| crystal | symmetry | system | theory | remark | result |
|---|---|---|---|---|---|
| ordered Ti0.75Hf0.25C | Cmmm, No. 65 | (001)-plane biaxial strain: -1% | PBEsol | - | electronic density of states near the Fermi level (within about 0.2 eV) 0.150 states/eV per atom; strain energy 3.969 meV per atom; mean in-plane normal stress in the tension-positive convention -5.856 GPa |
| Mn2CoN | P-6m2, No. 187 | - | BLYP | - | electronic density of states near the Fermi level (within about 0.2 eV) 1.133 states/eV per atom; mean Fermi velocity ⟨v_F⟩ 2.192 10⁵ m/s; spin polarization near the Fermi level 15.96 %; largest local magnetic moment (spin contribution) 1.118 Bohr magnetons |
| PtGa | Pm-3m, No. 221 | in the PtAl lattice | mBEEF | - | electronic density of states near the Fermi level (within about 0.2 eV) 0.359 states/eV per atom; mean Fermi velocity ⟨v_F⟩ 8.687 10⁵ m/s |
| HfZr3Ni2Ge2Si2 | Cm, No. 8 | 2.5 GPa | r2SCAN | - | electronic density of states near the Fermi level (within about 0.2 eV) 0.539 states/eV per atom |
| Pt3Ni3Mg2 | Pmmm, No. 47 | - | optB86b-vdW+SOC | - | electronic density of states near the Fermi level (within about 0.2 eV) 1.017 states/eV per atom; largest local magnetic moment (spin contribution) 0.467 Bohr magnetons; highest atom-resolved orbital moment m_L in absolute value 0.054 Bohr magnetons |
| gamma-TiAl | P4/mmm, No. 123 | - | TPSS | - | electronic density of states near the Fermi level (within about 0.2 eV) 0.886 states/eV per atom; mean Fermi velocity ⟨v_F⟩ 3.739 10⁵ m/s |
| YNiSi | I41md | - | HSE06 | - | electronic density of states near the Fermi level (within about 0.2 eV) 0.495 states/eV per atom |
| CrIr2 | Cmcm | - | MS1 | - | electronic density of states near the Fermi level (within about 0.2 eV) 0.680 states/eV per atom |
| CaCuFeGe2 | I-4m2, No. 119 | (001)-plane biaxial strain: +1.2% | MN15-L | not the ground state | electronic density of states near the Fermi level (within about 0.2 eV) 0.422 states/eV per atom; spin polarization near the Fermi level -32.38 %; largest local magnetic moment (spin contribution) 3.086 Bohr magnetons |
| TiPt2Se3Te3 | P3m1 | - | LDA | - | electronic density of states near the Fermi level (within about 0.2 eV) 0.443 states/eV per atom |
| Al2FeCu2 | I4/mmm | - | r2SCAN | - | electronic density of states near the Fermi level (within about 0.2 eV) 0.318 states/eV per atom |
| C15 NbCr2 | - | 4.5 GPa | SCAN | - | electronic density of states near the Fermi level (within about 0.2 eV) 1.036 states/eV per atom |
| LaYNi2Ge4 | Amm2 | - | N12 | - | electronic density of states near the Fermi level (within about 0.2 eV) 0.469 states/eV per atom |
| Sc4CoAg3 | P4/mmm, No. 123 | [001] axis strained uniaxially by +2.4% | AM05 | - | electronic density of states near the Fermi level (within about 0.2 eV) 0.918 states/eV per atom; largest local magnetic moment (spin contribution) 0.000 Bohr magnetons |
| Nb2SnSSe5 | P3m1, No. 156 | - | LDA | - | electronic density of states near the Fermi level (within about 0.2 eV) 0.540 states/eV per atom |
| AuCdGa2 | Cmcm, No. 63 | - | r2SCAN | - | electronic density of states near the Fermi level (within about 0.2 eV) 0.299 states/eV per atom |
| SnBiTe3 | P21/m | - | TASK | doubtful | electronic density of states near the Fermi level (within about 0.2 eV) 0.485 states/eV per atom |
| Sc3Ir2Ag3 | P-62m, No. 189 | - | LDA | - | electronic density of states near the Fermi level (within about 0.2 eV) 0.466 states/eV per atom |
| CoSn4 | Ccce, No. 68 | - | LDA | - | electronic density of states near the Fermi level (within about 0.2 eV) 0.412 states/eV per atom |
| V3WCo2Ge3 | Amm2, No. 38 | - | PBEsol | - | electronic density of states near the Fermi level (within about 0.2 eV) 0.903 states/eV per atom |
| La4PSbAs2 | Cmmm, No. 65 | - | r2SCAN | - | electronic density of states near the Fermi level (within about 0.2 eV) 0.053 states/eV per atom |
| CaCoRuGe2 | I-4m2 | +2.4% uniaxial strain along [001] | LDA | - | electronic density of states near the Fermi level (within about 0.2 eV) 0.604 states/eV per atom |
| LaCoZn3 | Pm-3m, No. 221 | 15 GPa | r2SCAN | - | electronic density of states near the Fermi level (within about 0.2 eV) 0.553 states/eV per atom |
| L10 AuCu | - | [110] axis strained uniaxially by -0.8% | PBEsol | - | electronic density of states near the Fermi level (within about 0.2 eV) 0.284 states/eV per atom; strain energy 0.068 meV per atom; applied uniaxial stress (σ > 0 for tension) -0.565 GPa |